Simulation summary

Task: estimate the r2SCAN+U result for spinel FeV2O4.
Answer: net moment 0.00 μB per atom
As measured, it has a saturation moment per atom of 0.151 μB (spinel, 4 K).